Calculated properties

Crystal  Case  Functional  Remark  Result
gaseous Co(EtCp)⁺  quartet, cation of: (ethylcyclopentadienyl)cobalt  ωB97X-D3(BJ)  -  min. Co-C distance (centre to ligand) 2.136 angstrom; longest Co–C distance from the central atom to a ligand 2.170 angstrom
gaseous Co(C2Me2)(CO)(NO)⁺  doublet, cation of: (2-butyne)(carbonyl)(nitrosyl)cobalt  ωB97X-D3(BJ)  -  min. Co-C distance (centre to ligand) 1.977 angstrom; longest Co–C distance from the central atom to a ligand 2.122 angstrom; internuclear separation R(Co–N) 1.819 angstrom; C-Co-C2Me2 angle 129 degrees; carbon–cobalt–nitrogen angle 102 deg; C2Me2-Co-N angle 128 degrees
gaseous Co(EtCp)⁻  quartet, anion of: (ethylcyclopentadienyl)cobalt  ωB97X-D3(BJ)  -  min. Co-C distance (centre to ligand) 2.206 angstrom; longest Co–C distance from the central atom to a ligand 2.217 angstrom
gaseous CoCp(CO)⁺  quartet, cation of: carbonyl(cyclopentadienyl)cobalt  ωB97X-D3(BJ)  a ground state's spin is unsure  min. Co-C distance (centre to ligand) 2.010 angstrom; longest Co–C distance from the central atom to a ligand 2.240 angstrom; angle subtended at Co by C and the cyclopentadienyl ring centre 139 deg
gaseous CoCp(PH3)  name: (cyclopentadienyl)(phosphine)cobalt  ωB97X-D3(BJ)  -  min. Co-C distance (centre to ligand) 2.121 angstrom; longest Co–C distance from the central atom to a ligand 2.217 angstrom; internuclear separation R(Co–P) 2.169 angstrom; θ(Cp-Co-P) 138 deg
gaseous CoCp(CO)(NH3)⁻  doublet, in loosely held pieces, anion of: ammine(carbonyl)(cyclopentadienyl)cobalt  ωB97X-D3(BJ)  -  shortest Co–C distance 1.687 angstrom; internuclear separation R(Co–N) 3.766 angstrom
gaseous CoCp(CO)(py)  py: pyridine  PBE0-D3(BJ)  a ground state's spin is unsure  shortest center-to-ligand Co-C distance 1.787 angstrom; d_max(Co-C), center to ligand 2.264 angstrom; central-atom-to-ligand Co-N distance 2.159 angstrom; IAO partial charge of the central Co atom 0.86 e; Bader charge of the central Co atom 0.79 e
gaseous CoCp(N2)⁻  doublet, anion of: (cyclopentadienyl)(dinitrogen)cobalt  ωB97X-D3(BJ)  -  min. Co-C distance (centre to ligand) 2.181 angstrom; longest Co–C distance from the central atom to a ligand 2.420 angstrom; distance between the central Co atom and a coordinating N atom 1.744 angstrom; θ(Cp-Co-N) 159 deg